First-principles data

With HSEsol, we obtain for Ba2CuO6Te in C2/m a spin moment of copper of 0.73 μ_B. Calculations on Ba2YCu3O7 in Pmmm with BEEF-vdW yield a spin moment of copper of 0.00 μ_B.